Simulation summary

HSE06+D3(BJ) predicts that an O vacancy near the a-Al₂O₃/monolayer-MoS₂ interface (at a depth of 4.8 Å in amorphous Al₂O₃ from interface 2, 3-fold coordinated by Al) (remark: one site in one model; one charge is only metastable; this method missed its lab check) has a CTL (+1/0) referenced to the VBM of single-layer MoS₂ of 3.11 eV, a (+1/0) transition level below the conduction band minimum of monolayer MoS₂ of -0.99 eV, a (+1/0) charge transition level above the a-Al₂O₃ VBM of 4.02 eV and a CTL (+1/0) depth below the a-Al₂O₃ CBM of 1.42 eV.